Calculated properties

| Crystal | Symmetry | Method | a-axis length [Å] |
|---|---|---|---|
| 2H-AlAuO2 | P6_3/mmc, no. 194 | DFT (PBE) | 2.939 |